DFT results

amorphous oxide of In and Ga in the atomic ratio 1:1, Ga atom (bonded to 4 O; 3.35 Å from the defect) at interstitial H (charge -1; as a hydroxyl; nearest metals Ga at 2.5 Å, In at 2.6 Å, Ga at 2.8 Å, In at 3.2 Å and In at 3.3 Å) / r2SCAN (remark: not checked against measurements; a learned potential made the glass; metals trap two of the electrons, and in HSE06 such forms are almost never as stable as charge +1; without the cell's charged background, about 0.2 eV higher per unit of positive charge; with the core hole its sign may differ) / ΔE$_{B}$(Ga 1s, initial state) with respect to the pristine-film Ga average: 0.47 eV / Ga 1s binding energy shift in the initial-state approximation, relative to the same atom without the defect: 0.04 eV
low-density a-InGaZnO$_{4}$ (ρ = 5.53 g/cm³), Ga atom (bonded to 5 O; to 4 O without the defect; 3.21 Å from the defect) at an O vacancy holding two H (charge +2; as one H on metal and a hydroxyl; the missing O was bonded to 1 In, 1 Ga and 1 Zn; nearest metals Zn at 1.9 Å, In at 2.1 Å, Ga at 2.7 Å, Zn at 3.4 Å and Zn at 3.4 Å) / r2SCAN (remark: not checked against measurements; a learned potential made the glass; without the cell's charged background, about 0.2 eV higher per unit of positive charge; with the core hole its sign may differ) / ΔE$_{B}$(Ga 1s, initial state) with respect to the pristine-film Ga average: 0.46 eV / Ga 1s binding energy shift in the initial-state approximation, relative to the same atom without the defect: 0.48 eV
amorphous oxide of In and Ga in the atomic ratio 1:5, Ga atom (bonded to 4 O; 2.43 Å from the defect) at interstitial H (charge +1; as a hydroxyl; nearest metals Ga at 2.4 Å, Ga at 2.6 Å, In at 2.7 Å, Ga at 2.9 Å and Ga at 3.6 Å) / r2SCAN (remark: not checked against measurements; a learned potential made the glass; without the cell's charged background, about 0.2 eV higher per unit of positive charge; with the core hole its sign may differ) / ΔE$_{B}$(Ga 1s, initial state) with respect to the pristine-film Ga average: -0.08 eV / Ga 1s binding energy shift in the initial-state approximation, relative to the same atom without the defect: 0.18 eV
amorphous In-Ga oxide (In:Ga = 3:1), Ga atom (bonded to 5 O; 3.83 Å from the defect) at an O vacancy (charge 0; the missing O was bonded to 3 In and 1 Ga; nearest metals Ga at 1.6 Å, In at 1.9 Å, In at 2.4 Å, In at 2.5 Å and In at 3.7 Å) / r2SCAN (remark: not checked against measurements; a learned potential made the glass; with the core hole its sign may differ) / ΔE$_{B}$(Ga 1s, initial state) with respect to the pristine-film Ga average: 0.10 eV / Ga 1s binding energy shift in the initial-state approximation, relative to the same atom without the defect: 0.11 eV
amorphous oxide of In and Ga in the atomic ratio 1:2, Ga atom (bonded to 5 O; 3.62 Å from the defect) at interstitial H (charge -1; as a hydroxyl; nearest metals In at 2.6 Å, In at 2.7 Å, Ga at 2.9 Å, Ga at 3.0 Å and Ga at 3.2 Å) / r2SCAN (remark: not checked against measurements; a learned potential made the glass; metals trap two of the electrons, and in HSE06 such forms are almost never as stable as charge +1; includes a lasting rearrangement of the glass; without the cell's charged background, about 0.2 eV higher per unit of positive charge; with the core hole its sign may differ) / ΔE$_{B}$(Ga 1s, initial state) with respect to the pristine-film Ga average: -0.14 eV / Ga 1s binding energy shift in the initial-state approximation, relative to the same atom without the defect: -0.05 eV
amorphous Ga-Zn oxide (Ga:Zn = 5:1), Ga atom (bonded to 4 O; 2.99 Å from the defect) at interstitial H (charge -1; as H on metal; nearest metals Ga at 1.6 Å, Ga at 2.1 Å, Ga at 3.0 Å, Ga at 3.1 Å and Zn at 3.3 Å) / r2SCAN (remark: not checked against measurements; a learned potential made the glass; usually not the lowest form at this charge; includes a lasting rearrangement of the glass; without the cell's charged background, about 0.2 eV higher per unit of positive charge; with the core hole its sign may differ) / ΔE$_{B}$(Ga 1s, initial state) with respect to the pristine-film Ga average: 0.18 eV / Ga 1s binding energy shift in the initial-state approximation, relative to the same atom without the defect: 0.07 eV
amorphous In-Ga-Zn-O (In:Ga:Zn = 1:3:2), Ga atom (bonded to 4 O; 2.81 Å from the defect) at an O vacancy holding one H (charge +1; as H on metal; the missing O was bonded to 1 In and 2 Ga; nearest metals Ga at 1.8 Å, In at 2.1 Å, Ga at 2.8 Å, Ga at 3.2 Å and Ga at 3.2 Å) / r2SCAN (remark: not checked against measurements; a learned potential made the glass; without the cell's charged background, about 0.2 eV higher per unit of positive charge; with the core hole its sign may differ) / ΔE$_{B}$(Ga 1s, initial state) with respect to the pristine-film Ga average: 0.36 eV / Ga 1s binding energy shift in the initial-state approximation, relative to the same atom without the defect: -0.11 eV
amorphous In-Ga-Zn-O (In:Ga:Zn = 4:2:3), Ga atom (bonded to 4 O; 2.52 Å from the defect) at interstitial H (charge -1; as H on metal; nearest metals Zn at 1.7 Å, In at 2.0 Å, Ga at 2.5 Å, Zn at 3.0 Å and In at 3.1 Å) / r2SCAN (remark: not checked against measurements; a learned potential made the glass; usually not the lowest form at this charge; includes a lasting rearrangement of the glass; without the cell's charged background, about 0.2 eV higher per unit of positive charge; with the core hole its sign may differ) / ΔE$_{B}$(Ga 1s, initial state) with respect to the pristine-film Ga average: 0.12 eV / Ga 1s binding energy shift in the initial-state approximation, relative to the same atom without the defect: -0.17 eV
amorphous In-Ga-Zn-O (In:Ga:Zn = 2:1:1), Ga atom (bonded to 4 O; 2.91 Å from the defect) at interstitial H (charge +1; as a hydroxyl; nearest metals Ga at 2.4 Å, In at 2.7 Å, In at 2.8 Å, Ga at 2.9 Å and Zn at 3.0 Å) / r2SCAN (remark: not checked against measurements; a learned potential made the glass; without the cell's charged background, about 0.2 eV higher per unit of positive charge; with the core hole its sign may differ) / ΔE$_{B}$(Ga 1s, initial state) with respect to the pristine-film Ga average: 0.29 eV / Ga 1s binding energy shift in the initial-state approximation, relative to the same atom without the defect: 0.10 eV
Ga$_{2}$O$_{3}$ in the amorphous phase, Ga atom (bonded to 5 O; 3.80 Å from the defect) at interstitial H (charge +1; as a hydroxyl; nearest metals Ga at 2.4 Å, Ga at 2.5 Å, Ga at 3.0 Å, Ga at 3.3 Å and Ga at 3.4 Å) / r2SCAN (remark: not checked against measurements; a learned potential made the glass; without the cell's charged background, about 0.2 eV higher per unit of positive charge; with the core hole its sign may differ) / ΔE$_{B}$(Ga 1s, initial state) with respect to the pristine-film Ga average: 0.21 eV / Ga 1s binding energy shift in the initial-state approximation, relative to the same atom without the defect: 0.38 eV
amorphous In-Ga-Zn-O (In:Ga:Zn = 1:4:1), Ga atom (bonded to 5 O; 3.18 Å from the defect) at interstitial H (charge -1; as H on metal; nearest metals In at 1.9 Å, In at 2.0 Å, Zn at 2.8 Å, In at 2.9 Å and Ga at 3.2 Å) / r2SCAN (remark: not checked against measurements; a learned potential made the glass; usually not the lowest form at this charge; without the cell's charged background, about 0.2 eV higher per unit of positive charge; with the core hole its sign may differ) / ΔE$_{B}$(Ga 1s, initial state) with respect to the pristine-film Ga average: -0.31 eV / Ga 1s binding energy shift in the initial-state approximation, relative to the same atom without the defect: -0.55 eV